First-principles data

formula; space group; functional; ε∞; refractive index; optical birefringence; below-bandgap Fresnel reflectance; electronic polarisability [Å³ per formula unit]
monoclinic Zn(NO3)2·2H2O; P21/c; HSE06; 2.47; 1.57; 0.161; 0.050; 10.9